With DLPNO-CCSD(T)/CBS//B3LYP-D4 plus ωB97M-V/SMD solvation, we obtain for the reaction of the SiO2 model cluster SiF3-OSiH3 with two molecules of HF in water that breaks the Si–O bond (1 M pre-complexed etchant, +3 explicit H2O, associative route) (remark: this method missed its lab check; the change with temperature is unreliable) a log10 of the Eyring rate constant per bond (s⁻¹) at 80 °C and 1 M preassociated etchant of 4.9. With ωB97M-V/C-PCM//B3LYP-D4, we obtain for the aqueous cleavage of the Si-Si bond of SiH2(OH)-SiH2CH3 (a cluster model of carbon-doped silicon) by OH⁻ (3 further explicit waters, etchant at 1 mol/L, associative path) (remark: this method missed its lab check; the change with temperature is unreliable) a log10 k (Eyring, per bond, k in s⁻¹, 80 °C, 1 M etchant) of 5.4. With r2SCAN-D4/SMD//B3LYP-D4, we obtain for Si-H bond oxidation by aqueous peracetic acid (Si cluster model Si(SiH3)(OH)2-H) (microsolvated by 3 additional H2O, c(etchant) = 1 mol/L, oxidation in multiple steps) (remark: this method missed its lab check; the change with temperature is unreliable) a log10 k (Eyring, per bond, k in s⁻¹, 80 °C, 1 M etchant) of 3.3. Calculations on the aqueous cleavage of the Ge-H bond of Ge(SiH3)2F-H (a cluster model of SiGe) by HF2⁻ (3 further explicit waters, etchant at 1 mol/L, direct path with no adduct) with LC-ωPBE-D3(BJ)/SMD//B3LYP-D4 (remark: this method missed its lab check; the change with temperature is unreliable; ωB97M-V's barriers for Ge and SiGe are far above those from measured etch rates) yield a log10 k (Eyring, per bond, k in s⁻¹, 80 °C, 1 M etchant) of -7.0.